Calculated properties

PET-MAD-S 1.6 (machine-learned potential) gives boron orthophosphate (No. 1) (-2% biaxial strain in the (001) plane) a strain energy of 4.292 meV/atom and a mean in-plane stress σ_∥ (positive = tensile) of -3.574 GPa.
MACE-MPA-0 (machine-learned potential) gives InCuPCl (No. 24) (-1% biaxial strain in the (001) plane) a strain energy of 0.351 meV/atom and a mean in-plane stress σ_∥ (positive = tensile) of -0.250 GPa.